{"formula": "ScHfCu", "sg": "P4/nmm", "case": "(100) surface, 4.7 Å film", "xc": "N12", "surface energy γ [J m⁻²]": 1.9}
{"formula": "Ag3Sn(0001) surface", "sg": "P63/mmc, no. 194", "case": "9.5 Å thick layer", "xc": "rev-vdW-DF2", "remark": "doubtful: it includes the strain energy of another functional's geometry", "surface energy γ [J m⁻²]": 0.8}
{"formula": "Fe2Ni3Cu(110) surface", "sg": "P4/mmm, no. 123", "case": "5.3 Å thick layer", "xc": "EAM (force field)", "surface energy γ [J m⁻²]": 1.7}
{"formula": "Zr2RhAu6(100) surface", "sg": "C2/m, no. 12", "case": "12.0 Å thick layer", "xc": "LDA", "remark": "doubtful: it includes the strain energy of another functional's geometry", "surface energy γ [J m⁻²]": 1.7}
{"formula": "TaTi2SiC4(11-20) surface", "sg": "P3m1, no. 156", "case": "4.9 Å thick layer", "xc": "PBEsol", "surface energy γ [J m⁻²]": 2.1}
{"formula": "KScSe2(11-20) surface", "sg": "R-3m, no. 166", "case": "3.9 Å thick layer", "xc": "r2SCAN+rVV10", "surface energy γ [J m⁻²]": 0.5}
{"formula": "YMoN3", "sg": "Ama2", "case": "(100) surface, 5.6 Å film", "xc": "r2SCAN", "surface energy γ [J m⁻²]": 1.5}
{"formula": "LaAs2(001) surface", "sg": "P21/c, no. 14", "case": "10.2 Å thick layer", "xc": "LDA", "surface energy γ [J m⁻²]": 1.1}
{"formula": "ScHfIrCo", "sg": "F-43m", "case": "(110) surface, 6.7 Å film", "xc": "PBEsol", "surface energy γ [J m⁻²]": 1.9}
{"formula": "CrTi2MoN4(11-20) surface", "sg": "P3m1, no. 156", "case": "4.2 Å thick layer", "xc": "MACE-MPA-0 (machine-learned potential)", "surface energy γ [J m⁻²]": 2.1}
{"formula": "ZrMn2B2(100) surface", "sg": "I4/mmm, no. 139", "case": "11.8 Å thick layer", "xc": "HISS", "remark": "doubtful: it includes the strain energy of another functional's geometry", "surface energy γ [J m⁻²]": 1.7}
{"formula": "Ag3Cu2(10-11) surface", "sg": "R-3m, no. 166", "case": "12.0 Å thick layer", "xc": "PBEsol", "surface energy γ [J m⁻²]": 1.2}
{"formula": "Ir2In5(001) surface", "sg": "C2/c, no. 15", "case": "7.6 Å thick layer", "xc": "LDA", "remark": "doubtful: it includes the strain energy of another functional's geometry", "surface energy γ [J m⁻²]": 1.1}
{"formula": "AuAsTe(100) surface", "sg": "C2/m, no. 12", "case": "22.9 Å thick layer", "xc": "TM", "remark": "doubtful: it includes the strain energy of another functional's geometry", "surface energy γ [J m⁻²]": 0.5}
{"formula": "Au3InGaSb", "sg": "P21/m", "case": "(100) surface, 7.7 Å film", "xc": "rev-vdW-DF2", "remark": "doubtful: it includes the strain energy of another functional's geometry", "surface energy γ [J m⁻²]": 0.8}
{"formula": "Cr4AuGeC2(11-20) surface", "sg": "P-6m2, no. 187", "case": "5.8 Å thick layer", "xc": "HSE06", "remark": "doubtful: it includes the strain energy of another functional's geometry", "surface energy γ [J m⁻²]": 0.6}
{"formula": "WPd4(10-11) surface", "sg": "R-3m, no. 166", "case": "4.8 Å thick layer", "xc": "r2SCAN", "surface energy γ [J m⁻²]": 1.9}
{"formula": "Ga4NP2Sb(11-20) surface", "sg": "P3m1, no. 156", "case": "3.8 Å thick layer", "xc": "BLYP", "remark": "doubtful: it includes the strain energy of another functional's geometry", "surface energy γ [J m⁻²]": 0.0}
{"formula": "Sc2Se3(100) surface", "sg": "P21/m, no. 11", "case": "13.0 Å thick layer", "xc": "HISS", "remark": "doubtful: it includes the strain energy of another functional's geometry", "surface energy γ [J m⁻²]": 0.7}
{"formula": "IrIn(010) surface", "sg": "C2/m, no. 12", "case": "8.9 Å thick layer", "xc": "PET-OMAD-S (machine-learned potential)", "surface energy γ [J m⁻²]": 1.3}
{"formula": "NaHS(11-20) surface", "sg": "R3m, no. 160", "case": "6.6 Å thick layer", "xc": "PBEsol", "surface energy γ [J m⁻²]": 0.3}
{"formula": "RhPt4", "sg": "I4/m", "case": "(110) surface, 4.4 Å film", "xc": "PBEsol", "surface energy γ [J m⁻²]": 2.5}
{"formula": "CaTiN2(100) surface", "sg": "Pmmn, no. 59", "case": "5.4 Å thick layer", "xc": "r2SCAN", "surface energy γ [J m⁻²]": 1.5}
{"formula": "Ca2AsH(100) surface", "sg": "P4/nmm, no. 129", "case": "4.4 Å thick layer", "xc": "r2SCAN", "surface energy γ [J m⁻²]": 0.5}
{"formula": "MgHf2Zr", "sg": "P4mm", "case": "(110) surface, 6.6 Å film", "xc": "r2SCAN+SOC", "remark": "doubtful: it includes the strain energy of another functional's geometry", "surface energy γ [J m⁻²]": 1.7}
{"formula": "MnP-type WP(010) surface", "sg": "Pnma, no. 62", "case": "8.1 Å thick layer", "xc": "PBEsol", "surface energy γ [J m⁻²]": 2.4}
{"formula": "ordered PbS0.25Se0.5Te0.25(110) surface", "sg": "P4/mmm, no. 123", "case": "12.3 Å thick layer", "xc": "SevenNet-0 (machine-learned potential)", "surface energy γ [J m⁻²]": 0.1}
{"formula": "Hf4AuS8(001) surface", "sg": "F-43m, no. 216", "case": "5.2 Å thick layer", "xc": "HSE06", "remark": "doubtful: it includes the strain energy of another functional's geometry", "surface energy γ [J m⁻²]": 0.5}
{"formula": "Fe3CoNi(110) surface", "sg": "P4mm, no. 99", "case": "6.9 Å thick layer", "xc": "HSE06", "remark": "doubtful: it includes the strain energy of another functional's geometry", "surface energy γ [J m⁻²]": 1.8}
{"formula": "Heusler HfPd2Sn(110) surface", "case": "11.5 Å thick layer", "xc": "MACE-MPA-0 (machine-learned potential)", "surface energy γ [J m⁻²]": 1.1}
{"formula": "BaYIn2(110) surface", "sg": "P4/mmm, no. 123", "case": "8.3 Å thick layer", "xc": "LDA", "remark": "doubtful: it includes the strain energy of another functional's geometry", "surface energy γ [J m⁻²]": 0.7}
{"formula": "ordered K2.5Li0.5Sb(10-10) surface", "sg": "R-3m, no. 166", "case": "5.1 Å thick layer", "xc": "PBEsol", "surface energy γ [J m⁻²]": 0.3}